DFT results

3R-WS$_2$ (space group R3m, No. 160), [1$\bar{1}$00] axis strained by +2.4%, remaining dimensions unchanged by PET-OMAD-S+D3(BJ) (machine-learned potential) → strain-induced change in total energy 7.304 meV atom⁻¹, uniaxial tensile stress (negative in compression) 5.946 GPa
R-Nb$_2$O$_5$ (space group C2/m, No. 12), [010] axis strained by +2%, remaining dimensions unchanged by DFT (r2SCAN) → strain-induced change in total energy 5.284 meV atom⁻¹, uniaxial tensile stress (negative in compression) 5.983 GPa
As$_2$Se$_3$ (space group C2/m, No. 12), uniaxially strained by -0.5% along [010] by MACE-MPA-0+D3(BJ) (machine-learned potential) → strain-induced change in total energy 0.116 meV atom⁻¹, uniaxial tensile stress (negative in compression) -0.303 GPa
Li$_2$RaGeSe$_4$ (space group I$\bar{4}$2m, No. 121), (001)-plane biaxial strain: +1.6%, cell clamped out of plane by DFT-PBEsol → strain-induced change in total energy 3.669 meV atom⁻¹, average in-plane stress (tensile positive) 1.356 GPa
ZrGeO$_4$ (space group Cmmm, No. 65), -3% biaxial strain parallel to (001) by DFT-PBEsol → strain-induced change in total energy 24.55 meV atom⁻¹, average in-plane stress (tensile positive) -12.15 GPa
double perovskite Ba$_2$ScSbO$_6$, +1.5% biaxial strain parallel to (001) by SCAN → strain-induced change in total energy 5.543 meV atom⁻¹, average in-plane stress (tensile positive) 4.412 GPa
InSe (space group C2/m), +0.75% biaxial strain in the (100) plane by PET-MAD-S 1.6+D3(BJ) (machine-learned potential) (remark: doubtful: it relaxed to a cell whose proportions differ from the given one's by over 8%) → strain-induced change in total energy 0.454 meV atom⁻¹, average in-plane stress (tensile positive) 0.372 GPa
NaAgAl$_2$S$_4$ (space group I$\bar{4}$, No. 82), +2% biaxial strain parallel to (001) by r²SCAN+D3(BJ) → strain-induced change in total energy 2.082 meV atom⁻¹, average in-plane stress (tensile positive) 0.777 GPa
h-BN, [1$\bar{1}$00]–[0001] shear strain: +4.5% by rev-vdW-DF2 → strain-induced change in total energy 0.316 meV atom⁻¹, shear stress σ$_s$ 0.259 GPa
PdNiGe (space group P4/nmm, No. 129), uniaxially strained by +0.5% along [110] by PET-OMat-S (machine-learned potential) → strain-induced change in total energy 0.193 meV atom⁻¹, uniaxial tensile stress (negative in compression) 0.889 GPa
β-GaN, [110]–[001] shear strain: +1.5% by Tersoff (force field) → strain-induced change in total energy 1.026 meV atom⁻¹, shear stress σ$_s$ 1.928 GPa
Al3P2As (space group P3m1), +0.75% uniaxial strain along [1-100] by DFT-PBEsol → strain-induced change in total energy 0.400 meV atom⁻¹, uniaxial tensile stress (negative in compression) 0.876 GPa